At the DFT (r2SCAN) level, Ca4CuGa in I422 shows a unscreened plasma energy of free electrons of 3.55 eV, a least unscreened plasma energy over polarisations of 2.98 eV, a lowest plasmon of 10.48 eV, a plasmonic quality −ε1/ε2 at 633 nm of 1.4, a sunlight absorbed by an opaque piece of 28 % and a daylight through a 10 nm film of 54 %.

According to DFT (r2SCAN), Nb2RhIr9 in No. 123 has a unscreened plasma energy of free electrons of 4.95 eV, a least unscreened plasma energy over polarisations of 3.70 eV, a plasmonic quality −ε1/ε2 at 633 nm of 0.01, a sunlight absorbed by an opaque piece of 31 %, a daylight through a 10 nm film of 9 % and a width of hyperbolic range of 0.00 eV.

At the DFT (r2SCAN) level, LaRhSe in No. 156 shows a unscreened plasma energy of free electrons of 1.57 eV, a least unscreened plasma energy over polarisations of 1.10 eV, a lowest plasmon of 13.04 eV, a sunlight absorbed by an opaque piece of 55 %, a daylight through a 10 nm film of 29 % and a width of hyperbolic range of 0.00 eV.

According to DFT (r2SCAN), Ta4W3Al in No. 47 has a unscreened plasma energy of free electrons of 4.01 eV, a least unscreened plasma energy over polarisations of 3.32 eV, a lowest plasmon of 22.65 eV, a plasmonic quality −ε1/ε2 at 633 nm of 0.04, a sunlight absorbed by an opaque piece of 40 % and a daylight through a 10 nm film of 16 %.

At the DFT (r2SCAN) level, Nb8Ru in No. 139 shows a unscreened plasma energy of free electrons of 6.22 eV, a least unscreened plasma energy over polarisations of 5.62 eV, a lowest plasmon of 11.03 eV, a plasmonic quality −ε1/ε2 at 633 nm of 0.23, a sunlight absorbed by an opaque piece of 31 % and a daylight through a 10 nm film of 15 %.

According to DFT (r2SCAN), La2YRh4Ga3 in No. 115 has a unscreened plasma energy of free electrons of 2.98 eV, a least unscreened plasma energy over polarisations of 2.83 eV, a lowest plasmon of 13.18 eV, a sunlight absorbed by an opaque piece of 45 %, a daylight through a 10 nm film of 22 % and a width of hyperbolic range of 0.00 eV.

At the DFT (r2SCAN) level, Sr2Ga3Sn in No. 69 shows a unscreened plasma energy of free electrons of 2.25 eV, a least unscreened plasma energy over polarisations of 2.05 eV, a lowest plasmon of 11.93 eV, a sunlight absorbed by an opaque piece of 55 %, a daylight through a 10 nm film of 20 % and a width of hyperbolic range of 0.00 eV.

At the DFT (r2SCAN) level, TiPd6Au5 in Cmmm shows a unscreened plasma energy of free electrons of 4.37 eV, a least unscreened plasma energy over polarisations of 4.21 eV, a lowest plasmon of 23.50 eV, a plasmonic quality −ε1/ε2 at 633 nm of 0.38, a sunlight absorbed by an opaque piece of 34 % and a daylight through a 10 nm film of 18 %.

At the DFT (r2SCAN) level, YTi2Ru3 in No. 123 shows a unscreened plasma energy of free electrons of 4.96 eV, a least unscreened plasma energy over polarisations of 4.63 eV, a lowest plasmon of 11.55 eV, a sunlight absorbed by an opaque piece of 43 %, a daylight through a 10 nm film of 15 % and a width of hyperbolic range of 0.00 eV.

At the DFT (r2SCAN) level, MgAl in No. 51 shows a unscreened plasma energy of free electrons of 8.74 eV, a least unscreened plasma energy over polarisations of 8.33 eV, a lowest plasmon of 13.43 eV, a plasmonic quality −ε1/ε2 at 633 nm of 1.6, a sunlight absorbed by an opaque piece of 15 % and a daylight through a 10 nm film of 12 %.

At the DFT (r2SCAN) level, Ti3Co4Sn in No. 123 shows a unscreened plasma energy of free electrons of 2.79 eV, a least unscreened plasma energy over polarisations of 2.61 eV, a lowest plasmon of 15.46 eV, a sunlight absorbed by an opaque piece of 49 %, a daylight through a 10 nm film of 14 % and a width of hyperbolic range of 0.00 eV.

According to DFT (r2SCAN), Ta4WGeB2 in I4/mcm has a unscreened plasma energy of free electrons of 3.41 eV, a least unscreened plasma energy over polarisations of 3.36 eV, a lowest plasmon of 22.74 eV, a sunlight absorbed by an opaque piece of 45 %, a daylight through a 10 nm film of 23 % and a width of hyperbolic range of 0.00 eV.

According to DFT (r2SCAN), HfZrAuIn in No. 99 has a unscreened plasma energy of free electrons of 4.52 eV, a least unscreened plasma energy over polarisations of 3.59 eV, a lowest plasmon of 13.13 eV, a plasmonic quality −ε1/ε2 at 633 nm of 0.19, a sunlight absorbed by an opaque piece of 42 % and a daylight through a 10 nm film of 34 %.

According to DFT (r2SCAN), SrPdPt2Ga2 in No. 164 has a unscreened plasma energy of free electrons of 5.82 eV, a least unscreened plasma energy over polarisations of 4.03 eV, a lowest plasmon of 12.00 eV, a plasmonic quality −ε1/ε2 at 633 nm of 0.21, a sunlight absorbed by an opaque piece of 35 % and a daylight through a 10 nm film of 36 %.

At the DFT (r2SCAN) level, Sc3Pd5 in No. 65 shows a unscreened plasma energy of free electrons of 3.70 eV, a least unscreened plasma energy over polarisations of 3.40 eV, a lowest plasmon of 10.59 eV, a sunlight absorbed by an opaque piece of 45 %, a daylight through a 10 nm film of 27 % and a width of hyperbolic range of 0.00 eV.

At the DFT (r2SCAN) level, Hf2NiZn3 in No. 25 shows a unscreened plasma energy of free electrons of 4.24 eV, a least unscreened plasma energy over polarisations of 2.97 eV, a lowest plasmon of 14.94 eV, a plasmonic quality −ε1/ε2 at 633 nm of 0.07, a sunlight absorbed by an opaque piece of 42 % and a daylight through a 10 nm film of 30 %.

According to DFT (r2SCAN), CaRuB in No. 187 has a unscreened plasma energy of free electrons of 5.67 eV, a least unscreened plasma energy over polarisations of 2.77 eV, a lowest plasmon of 8.76 eV, an interband onset of 0.90 eV, a sunlight absorbed by an opaque piece of 47 % and a daylight through a 10 nm film of 23 %.

At the DFT (r2SCAN) level, antiperovskite Lu3InN in Pm-3m shows a unscreened plasma energy of free electrons of 3.38 eV, a lowest plasmon of 0.78 eV, an interband onset of 1.22 eV, a width of clear window above plasmon of 0.44 eV, a sunlight absorbed by an opaque piece of 53 % and a daylight through a 10 nm film of 21 %.

According to DFT (r2SCAN), BaCu3S3 in No. 148 has a unscreened plasma energy of free electrons of 2.14 eV, a least unscreened plasma energy over polarisations of 1.09 eV, a lowest plasmon of 1.41 eV, a width of clear window above plasmon of 0.54 eV, a sunlight absorbed by an opaque piece of 69 % and a daylight through a 10 nm film of 81 %.

According to DFT (r2SCAN), Ca2Ag3GaGe4 in P-4m2 has a unscreened plasma energy of free electrons of 4.61 eV, a least unscreened plasma energy over polarisations of 1.74 eV, a lowest plasmon of 13.58 eV, a sunlight absorbed by an opaque piece of 42 %, a daylight through a 10 nm film of 25 % and a width of hyperbolic range of 0.05 eV.

According to DFT (r2SCAN), ScCoNiB2 in No. 119 has a unscreened plasma energy of free electrons of 5.28 eV, a least unscreened plasma energy over polarisations of 4.56 eV, a lowest plasmon of 8.48 eV, a plasmonic quality −ε1/ε2 at 633 nm of 0.46, a sunlight absorbed by an opaque piece of 38 % and a daylight through a 10 nm film of 27 %.

At the DFT (r2SCAN) level, Pd5Sb in No. 12 shows a unscreened plasma energy of free electrons of 4.85 eV, a least unscreened plasma energy over polarisations of 4.42 eV, a plasmonic quality −ε1/ε2 at 633 nm of 0.48, a sunlight absorbed by an opaque piece of 33 %, a daylight through a 10 nm film of 24 % and a width of hyperbolic range of 0.00 eV.

According to DFT (r2SCAN), Pd2AlSn in No. 123 has a unscreened plasma energy of free electrons of 6.28 eV, a least unscreened plasma energy over polarisations of 4.80 eV, a lowest plasmon of 16.58 eV, a plasmonic quality −ε1/ε2 at 633 nm of 0.50, a sunlight absorbed by an opaque piece of 33 % and a daylight through a 10 nm film of 25 %.

According to DFT (r2SCAN), WMo2 in No. 12 has a unscreened plasma energy of free electrons of 7.79 eV, a lowest plasmon of 10.89 eV, a sunlight absorbed by an opaque piece of 35 %, a daylight through a 10 nm film of 15 %, a width of hyperbolic range of 0.00 eV and a mean interband ε2 from 800 to 2500 nm of 20.

At the DFT (r2SCAN) level, Y3ScMg12 in P4/mmm shows a unscreened plasma energy of free electrons of 4.43 eV, a lowest plasmon of 11.29 eV, a plasmonic quality −ε1/ε2 at 633 nm of 0.53, a sunlight absorbed by an opaque piece of 35 %, a daylight through a 10 nm film of 40 % and a width of hyperbolic range of 0.00 eV.

At the DFT (r2SCAN) level, V4FeRu5 in No. 123 shows a unscreened plasma energy of free electrons of 4.39 eV, a least unscreened plasma energy over polarisations of 3.57 eV, a lowest plasmon of 10.70 eV, a sunlight absorbed by an opaque piece of 38 %, a daylight through a 10 nm film of 11 % and a width of hyperbolic range of 0.00 eV.

According to DFT (r2SCAN), Ho7Rh3 in P63mc has a unscreened plasma energy of free electrons of 1.19 eV, a least unscreened plasma energy over polarisations of 1.12 eV, a lowest plasmon of 12.74 eV, a plasmonic quality −ε1/ε2 at 633 nm of 0.10, a sunlight absorbed by an opaque piece of 43 % and a daylight through a 10 nm film of 27 %.

According to DFT (r2SCAN), Ta4NbRh in No. 65 has a unscreened plasma energy of free electrons of 4.96 eV, a least unscreened plasma energy over polarisations of 3.98 eV, a plasmonic quality −ε1/ε2 at 633 nm of 0.12, a sunlight absorbed by an opaque piece of 34 %, a daylight through a 10 nm film of 13 % and a mean interband ε2 from 800 to 2500 nm of 51.

According to DFT (r2SCAN), Y3ZnC in Pm-3m has a unscreened plasma energy of free electrons of 2.01 eV, a lowest plasmon of 10.36 eV, a sunlight absorbed by an opaque piece of 56 %, a daylight through a 10 nm film of 27 % and a mean interband ε2 from 800 to 2500 nm of 16.

At the DFT (r2SCAN) level, MgNiSn in F-43m shows a unscreened plasma energy of free electrons of 7.04 eV, a lowest plasmon of 14.30 eV, a plasmonic quality −ε1/ε2 at 633 nm of 0.77, a sunlight absorbed by an opaque piece of 31 %, a daylight through a 10 nm film of 44 % and a mean interband ε2 from 800 to 2500 nm of 17.

According to DFT (r2SCAN), Y2NiP in No. 38 has a unscreened plasma energy of free electrons of 2.82 eV, a least unscreened plasma energy over polarisations of 1.94 eV, a lowest plasmon of 14.97 eV, a sunlight absorbed by an opaque piece of 53 %, a daylight through a 10 nm film of 28 % and a width of hyperbolic range of 0.00 eV.

According to DFT (r2SCAN), Ca3Rh2Ga4 in No. 12 has a unscreened plasma energy of free electrons of 3.39 eV, a least unscreened plasma energy over polarisations of 1.90 eV, a lowest plasmon of 13.49 eV, a plasmonic quality −ε1/ε2 at 633 nm of 0.20, a sunlight absorbed by an opaque piece of 42 % and a daylight through a 10 nm film of 34 %.